First-principles data

Calculations on [Au(SO3)(H2O)]⁻ dissolved in water (linear, singlet, ligand bound by 1 S; ligand, in any protonation state: sulfite) with ωB97M-V/SMD//B3LYP-D4 with no outer waters yield a ligand S–Au Wiberg bond order of 0.63 and a Wiberg bond index (WBI) of the Au–water bond of 0.16.